Simulation summary

At the r2SCAN+SOC level, the (110) IrTiZn2 surface (space group F-43m, No. 216) (6.5 Å film) (remark: doubtful: the cell's symmetry or starting geometry may have kept it from a lower structure) shows a work function of 4.53 eV. According to HSE06+D3(BJ), a nanosheet of Sb3SnTe6 (space group Cm, No. 8) (2 layers) has a density of states within about 0.2 eV of the Fermi level of 0.284 states/eV per atom.